Simulation summary

1. AlScYN3 (P2/c, no. 13), 2 + 2 superlattice: GGA-PBEsol average distance between Sc and its 6 nearest neighbours 2.240 Å, average distance between Al and its 6 nearest neighbours 2.162 Å